Calculated properties

Task: estimate the DFT (LDA) result for HfZrNbTe6 (space group P3m1) (+1.6% biaxial strain in the (0001) plane).
Answer: DOS near EF (about ±0.2 eV) 0.508 states/eV per atom

Q: What does DFT (r2SCAN) give for cubic O2Zn?
A: The average volume per atom is 9.6 Å³ per atom.

Task: estimate the hybrid DFT (HSE06) result for Bi3Cd4Cs (space group No. 123).
Answer: calculated bandgap energy 0.00 eV

Task: estimate the optB88-vdW result for Al3Cu3Rh2 (space group No. 189).
Answer: calculated bandgap energy 0.00 eV

Q: What does hybrid DFT (HSE06) give for Al3PdZr2 (space group No. 166)?
A: The bulk modulus K is 134 GPa.

Task: estimate the DFT (r2SCAN) result for AgCuY2 (space group No. 38).
Answer: ΔHf -0.26 eV per atom

Q: What does r2SCAN+SOC give for C6Ti3WZr2 (space group No. 123)?
A: The DOS near EF (about ±0.4 eV) is 0.281 states/eV per atom.

Q: What does PET-OMAD-S (machine-learned potential) give for AgCuAl2Te4 (space group I-4) (+3% biaxial strain in the (100) plane)?
A: The average volume per atom is 29.0 Å³ per atom.

Q: What does vdW-DF-cx give for NiO2 (space group P63mc) (+1.5% biaxial strain in the (0001) plane) (remark: doubtful: it relaxed to a cell whose proportions differ from the given one's by over 8%)?
A: The softest optical mode frequency at q = 0 (negative if unstable) is 29.89 cm⁻¹.

Q: What does DFT (PBEsol) give for CaPd2Sn (space group No. 123)?
A: The average volume per atom is 18.6 Å³ per atom.

Task: estimate the DFT (PBEsol) result for BaN2Ta (space group No. 166).
Answer: DOS near EF (about ±0.2 eV) 0.337 states/eV per atom, average vF 6.294 10⁵ m/s, shear modulus (VRH average) 123.8 GPa, VRH Young's modulus 302.4 GPa, elastic modulus C11 351.7 GPa and elastic modulus C12 94.43 GPa

Q: What does DFT (r2SCAN) give for FeRu2Co3Ga6 (space group C2/m)?
A: The highest zone-center phonon frequency of the computed cell is 300.4 cm⁻¹ and the alloy formation enthalpy from the P4/mmm parent compounds FeCoGa2 and RuCoGa2 is 24.04 meV per atom.